Calculated properties

formula; system; method; remark; result
amorphous ternary oxide containing indium and gallium in a mole ratio of 1 to 2; Ga atom (bonded to 4 O at 1.82 to 1.90 Å), defect-free quenched configuration #3; r2SCAN with semicore states; "such values missed their lab check; a learned potential made the glass"; ⁷¹Ga QCC (C_Q) 12.1 MHz
amorphous oxide with a metal composition of In:Ga:Zn = 1:4:1; "Ga atom (bonded to 4 O; 3.24 Å from the defect) at an O vacancy holding one H (charge -1; as H on metal; the missing O was bonded to 3 Ga; nearest metals Ga at 1.6 Å, Ga at 1.7 Å, Ga at 2.1 Å, Ga at 3.4 Å and Ga at 3.5 Å)"; LAK on r2SCAN geometries; "such values missed their lab check; a learned potential made the glass; metals trap two of the electrons, and in HSE06 such forms are almost never as stable as charge +1; the sign means little, as η is near 1"; ⁷¹Ga QCC (C_Q) 9.8 MHz
amorphous Ga-Zn oxide (Ga:Zn = 5:1); "Ga atom (with a share of the trapped electrons; neighbours O at 1.87, 1.99 and 2.01 Å; nearest metal Ga at 2.53 Å; 1.18 Å from the defect) at an O vacancy with one H 2.0 Å away (charge -1; as H on metal; the missing O was bonded to 3 Ga; the metals nearest to the vacant site are Ga at 1.2 Å, Ga at 1.5 Å, Ga at 2.9 Å, Ga at 3.3 Å and Ga at 3.5 Å)"; LAK on r2SCAN geometries; "such values missed their lab check; a learned potential made the glass; metals trap two of the electrons; includes a lasting rearrangement of the glass"; "⁷¹Ga QCC (C_Q) 30.2 MHz; asymmetry parameter η of the electric field gradient tensor 0.82"
amorphous ternary oxide containing gallium and zinc in a mole ratio of 2 to 1; Ga atom (bonded to 4 O at 1.82 to 1.88 Å) (the 4th highest in coupling of 4 such), defect-free quenched configuration #3; LAK on r2SCAN geometries; "such values missed their lab check; a learned potential made the glass"; ⁷¹Ga QCC (C_Q) -14.5 MHz
amorphous oxide with a metal composition of In:Ga:Zn = 2:3:1; Ga atom (bonded to 4 O at 1.82 to 1.91 Å) (the higher in coupling of 2 such), defect-free quenched configuration #7; LAK on r2SCAN geometries; "such values missed their lab check; a learned potential made the glass; the sign means little, as η is near 1"; ⁷¹Ga QCC (C_Q) 24.7 MHz
amorphous ternary oxide containing indium and gallium in a mole ratio of 1 to 5; Ga atom (bonded to 5 O at 1.86 to 1.98 Å) (the lower in coupling of 2 such), defect-free quenched configuration #7; LAK on r2SCAN geometries; "such values missed their lab check; a learned potential made the glass"; ⁷¹Ga QCC (C_Q) -16.3 MHz
amorphous oxide with a metal composition of In:Ga:Zn = 2:1:3; "Ga atom (neighbours O at 1.81, 1.82, 1.83 and 2.00 Å; nearest metal In at 2.96 Å; 2.51 Å from the defect) at interstitial H (charge +1; as a hydroxyl; nearest metals Zn at 2.3 Å, Ga at 2.5 Å, Ga at 2.6 Å, In at 2.6 Å and In at 2.9 Å)"; LAK on r2SCAN geometries; "such values missed their lab check; a learned potential made the glass"; "⁷¹Ga QCC (C_Q) 27.4 MHz; asymmetry parameter η of the electric field gradient tensor 0.26"
amorphous ternary oxide containing indium and gallium in a mole ratio of 2 to 1; "Ga atom (bonded to 5 O; 3.31 Å from the defect) at interstitial H (charge +1; as a hydroxyl; nearest metals In at 2.5 Å, In at 2.6 Å, In at 2.8 Å, Ga at 2.9 Å and In at 3.0 Å)"; LAK on r2SCAN geometries; "such values missed their lab check; a learned potential made the glass; includes a lasting rearrangement of the glass"; ⁷¹Ga QCC (C_Q) 17.0 MHz